At the GGA-PBE level, Co3 Fe2 Ni3 (P-4m2) shows an energy of formation of 0.0 eV per atom.
At the GGA-PBEsol level, La3 N3 O4 Ti2 (I-4m2) (-1.5% (001) biaxial strain) shows a volume of 13 Å³ per atom.
At the PET-OMAD-S (machine-learned potential) level, RhPtPb4 (I422) (+4.5% shear strain between [001] and [110]) shows an energy relative to the unstrained cell of 2.614 meV/atom and a shear stress of 0.869 GPa.
According to GGA-PBE, Ba3ZrSn2O9 (Cmmm) (-1.5% biaxial strain in the (001) plane) has a longest distance from Ba to its first shell of neighbours of 2.980 Å and a strain normal to the (001) plane of 0.952 %.
At the GGA-PBE level, Al3 Ga2 In1 N6 (P3m1) (remark: doubtful) shows a static permittivity of 10.
According to LDA, C2 Hf5 N3 (I4/mmm) ([001] axis strained uniaxially by +2.4%) has a density of states within about 0.2 eV of the Fermi level of 0.247 states/eV per atom.
According to non-SCC DFTB (tight binding), boron nitride (F-43m) ([110] axis strained uniaxially by +1.2%) has an energy relative to the unstrained cell of 1.808 meV/atom and a uniaxial stress, positive in tension of 7.470 GPa.
According to SevenNet-l3i5 (machine-learned potential), Co7 Mo3 Nb2 W1 (R3m) has a bulk modulus of 234 GPa.
According to rSCAN, ordered Ta0.25Nb0.75Si0.75Ge0.25 (Pm) (remark: doubtful: the cells may differ in a second way, such as a distortion that only some of them made, so their differences needn't come from the stated change) has a density of states within about 0.2 eV of the Fermi level of 0.416 states/eV per atom.
According to EAM (force field), WPb2 (P6222) (at 0.5 GPa) (remark: doubtful: it relaxed to a cell whose proportions differ from the given one's by over 8%) has a volume of 26 Å³ per atom.
According to SevenNet-l3i5 (machine-learned potential), B5 C1 Zr6 (C2/m) has a lowest optical phonon at the zone centre (negative if imaginary) of 157.8 cm⁻¹.
According to PET-OMat-S (machine-learned potential), Co1 Ge1 Pt1 Si1 (P2_1) has a bulk modulus of 162 GPa.